Calculated properties

With hybrid DFT (HSE06), we obtain for Pt on Si's site near the interface of pseudomorphic Si0.75Ge0.25 on Si(001) (1.9 Å into the Si from interface 1, at a site bonded to 4 Si) (remark: one site in one model; this method missed its lab check) an isotropic Pt-195 hyperfine coupling of the atom with the most spin (charge state +1) of -254.4 MHz.
With transition-state theory on r2SCAN+rVV10 with PBEsol's prefactor, we obtain for a single Cl adatom on Mo(100) (remark: this method missed its lab check on barriers; the slab's magnetism may be an artefact) a rate per path of hopping in the second easiest direction (25 °C) of 7.6e+09 s⁻¹, a rate per path of hopping in the second easiest direction (100 °C) of 2.5e+10 s⁻¹ and a rate per path of hopping in the second easiest direction (250 °C) of 9.9e+10 s⁻¹.
Calculations on interstitial Mo in monoclinic HfO2 (P21/c) with DD-RSH-CAM yield a distance from the Mo atom to its nearest neighbour, O (charge -1) of 2.11 Å and a distance from the Mo atom to its nearest neighbour, O (charge -2) of 2.15 Å.
With r2SCAN ΔSCF on r2SCAN+rVV10 geometries, we obtain for an N atom (in C9H24N3Zr; bonded to 2 C and Zr; accepting an H bond from O; one of 3 alike) of the adsorbed product of the step O-H* + Zr(NEtMe)4 → O-Zr(NEtMe)3* + HNEtMe on hexagonal La$_2$O$_3$(0001) hydroxylated to 10.0 OH groups/nm² (coverage = 0.83/nm2) (remark: its lab check passed, but had no case like this; one of several forms of this termination; the surface is metastable, as it has a lower form; the product may have lower forms; a little less sure, as it converged slowly) a core-level N 1s binding energy (from the vacuum level of the adsorbate-free surface, calibrated to one measured line) of 401.14 eV.